{"formula": "tetragonal USiS(100) slab", "sg": "#129", "case": "3.7 Å film", "xc": "r²SCAN", "density of states N(E) averaged over approximately EF ± 0.2 eV [states/eV per atom]": 0.600, "DOS spin polarization near EF [%]": 70.67, "largest local magnetic moment (spin contribution) [Bohr magnetons]": 2.461}